According to transition-state theory on rev-vdW-DF2//r2SCAN+rVV10, the reaction HfCl4 → HfCl3* + Cl* at a full inhibitor layer of pyridine (bound by pyridine → pyridine*; 2.5 per nm²), less one molecule per cell, on clean (0001) surface of ruthenium (in-plane cell area 1.57 nm², pressure of the gas 10 Pa) (remark: not checked against measurements; an unconfirmed saddle; the inhibitors move aside, over an unknown barrier; with estimated vibrations) has an Arrhenius activation energy of the reaction from the adsorbed state at 250 °C of 0.84 eV, a log10 of the first-order rate constant for reaction of the adsorbed species, in s⁻¹, at 250 °C of 5.0, a log10 of the back-reaction rate constant in s⁻¹ at 250 °C of 4.7 and a log10 of forward reaction events per site per second at 250 °C, disregarding the reverse reaction of 4.1.
According to transition-state theory on r2SCAN+rVV10, the reaction Hf(NEtMe)4 → C12H31HfN4* + H* (by C-H scission; Hf(NEtMe)4 = tetrakis(ethylmethylamido)hafnium) at a full inhibitor layer of acetic acid (bound by AcOH → C2H3O2* + ½ H2; 6.7 per nm²) on clean (111) surface of copper (in-plane cell area 1.48 nm², pressure of the gas 10 Pa) (remark: not checked against measurements; the inhibitors move aside, over an unknown barrier; with estimated vibrations) has an Arrhenius activation energy of the reaction from the adsorbed state at 250 °C of 2.23 eV, a log₁₀ of the Arrhenius prefactor for the surface reaction starting from the adsorbed state, in s⁻¹, at 250 °C of 12.4, a log10 of the first-order rate constant for reaction of the adsorbed species, in s⁻¹, at 250 °C of -9.0 and a log10 of the reaction probability per impingement at T = 250 °C of -24.8.
According to transition-state theory on rev-vdW-DF2//r2SCAN+rVV10, the reaction N-H* + HfCp(NMe2)3 → N-Hf(C5H5)(NMe2)2* + HNMe2 (HfCp(NMe2)3 = (cyclopentadienyl)tris(dimethylamido)hafnium) at a full inhibitor layer of 1,2,4-triazole (bound by triazole + NH2* → C2H2N3* + NH3; 3.4 per nm²), less one molecule per cell, on amorphous Si3N4 with surface densities of 4.3 NH2 and 4.3 NH per nm² (in-plane cell area 1.16 nm², pressure of the gas 10 Pa) (remark: not checked against measurements; a lower path may exist; an unconfirmed saddle; its edge-sharing tetrahedra may be unusually reactive; one patch of a glass that a learned potential made; the slab has a lower form; with estimated vibrations) has an Arrhenius activation energy of the reaction from the adsorbed state at 250 °C of 1.63 eV, a log10 of the first-order rate constant for reaction of the adsorbed species, in s⁻¹, at 250 °C of -6.1, a log10 of the back-reaction rate constant in s⁻¹ at 250 °C of 11.2 and a log10 of the reaction probability per impingement at T = 250 °C of -16.0.
At the transition-state theory on r2SCAN+rVV10 level, the reaction [C4H9O3P]H* + MoO2Cl2 → [C4H9O3P]MoO2Cl* + HCl at a full inhibitor layer of butylphosphonic acid (bound by BuPO3H2 + OH* → PC4H10O3* + H2O; 0.7 per nm²) on methylated a-SiO2 (SiOCH model) with 2.8 Si-CH3 and 1.4 OH per nm² (in-plane cell area 1.45 nm², pressure of the gas 10 Pa) (remark: not checked against measurements; from a constrained structure, not a true saddle; one patch of a glass that a learned potential made; the constraint may raise the top; the slab may have a lower form; with estimated vibrations) shows an Arrhenius activation energy of the reaction from the adsorbed state at 400 °C of 0.62 eV, a log₁₀ of the Arrhenius prefactor for the surface reaction starting from the adsorbed state, in s⁻¹, at 400 °C of 13.2, a log10 of the first-order rate constant for reaction of the adsorbed species, in s⁻¹, at 400 °C of 8.6 and a log10 of the reaction probability per impingement at T = 400 °C of -2.9.
According to transition-state theory on optB88-vdW//r2SCAN+rVV10, the reaction [C2H5O]* + MoOCl4 → Cl* + [C2H5O]MoOCl3 at a full inhibitor layer of ethanol (bound by EtOH + OH* → C2H5O* + H2O; 5.4 per nm²) on a-Al2O3 with a surface OH coverage of 7.2 per nm² (in-plane cell area 1.11 nm², pressure of the gas 10 Pa) (remark: not checked against measurements; from a constrained structure, not a true saddle; one patch of a glass that a learned potential made; the slab has a lower form; with estimated vibrations) has an Arrhenius activation energy of the reaction from the adsorbed state at 400 °C of 0.38 eV, a log10 of the first-order rate constant for reaction of the adsorbed species, in s⁻¹, at 400 °C of 10.0, a log10 of the back-reaction rate constant in s⁻¹ at 400 °C of 8.3 and a log10 of the reaction probability per impingement at T = 400 °C of -2.2.
At the transition-state theory on rev-vdW-DF2//r2SCAN+rVV10 level, the reaction O-H* + HfCp2Me2 → O-Hf(C5H5)2Me* + CH4 (HfCp2Me2 = bis(cyclopentadienyl)dimethylhafnium) at a full inhibitor layer of acetic acid (bound by AcOH + OH* → C2H3O2* + H2O; 6.7 per nm²), less one molecule per cell, on a-HfO2 with a surface OH coverage of 6.7 per nm² (in-plane cell area 1.19 nm², pressure of the gas 10 Pa) (remark: not checked against measurements; a surface atom is drawn up, over an unknown barrier; an unconfirmed saddle; one patch of a glass that a learned potential made; with estimated vibrations) shows an Arrhenius activation energy of the reaction from the adsorbed state at 250 °C of 1.37 eV, a log10 of the first-order rate constant for reaction of the adsorbed species, in s⁻¹, at 250 °C of -1.6, a log10 of the back-reaction rate constant in s⁻¹ at 250 °C of -10.6 and a log10 of the reaction probability per impingement at T = 250 °C of -14.3.
According to transition-state theory on optB88-vdW//r2SCAN+rVV10, the reaction Ru(EtCp)2 → C14H17Ru* + H* (by C-H scission, on the surface's metal atoms; Ru(EtCp)2 = bis(ethylcyclopentadienyl)ruthenium) at a full inhibitor layer of trimethoxy(phenyl)silane (bound by SiPh(OMe)3 → SiC8H11O2* + CH3O*; 1.1 per nm²), less one molecule per cell, on clean TiN(100) surface (in-plane cell area 1.78 nm², pressure of the gas 10 Pa) (remark: not checked against measurements; from a constrained structure, not a true saddle; other bonds change too; with estimated vibrations) has an Arrhenius activation energy of the reaction from the adsorbed state at 250 °C of 1.00 eV, a log10 of the first-order rate constant for reaction of the adsorbed species, in s⁻¹, at 250 °C of 3.9, a log10 of the back-reaction rate constant in s⁻¹ at 250 °C of 11.5 and a log10 of the reaction probability per impingement at T = 250 °C of -2.4.
At the transition-state theory on r2SCAN+rVV10 level, the reaction HfCp(NMe2)3 → C11H22HfN3* + H* (by C-H scission; HfCp(NMe2)3 = (cyclopentadienyl)tris(dimethylamido)hafnium) at a full inhibitor layer of butyl(dimethylamino)dimethylsilane (bound by SiMe2(nBu)(NMe2) → SiC8H20N* + ½ H2; 2.0 per nm²), less one molecule per cell, on clean (110) surface of tungsten (in-plane cell area 1.48 nm², pressure of the gas 10 Pa) (remark: not checked against measurements; from a constrained structure, not a true saddle; the top may be a constrained point on the way into the layer; with estimated vibrations) shows an Arrhenius activation energy of the reaction from the adsorbed state at 250 °C of 0.37 eV, a log₁₀ of the Arrhenius prefactor for the surface reaction starting from the adsorbed state, in s⁻¹, at 250 °C of 12.1, a log10 of the first-order rate constant for reaction of the adsorbed species, in s⁻¹, at 250 °C of 8.5, a log10 of the back-reaction rate constant in s⁻¹ at 250 °C of -1.4 and a log10 of the reaction probability per impingement at T = 250 °C of -2.3.